| formula | symmetry | theory | mean distance from the Mo site to its 12 nearest neighbours [Å] |
|---|---|---|---|
| MoWAl6 intermetallic | C2/m, No. 12 | PBEsol | 2.772 |
| MoAu4 intermetallic | C2/m, No. 12 | PBEsol | 2.854 |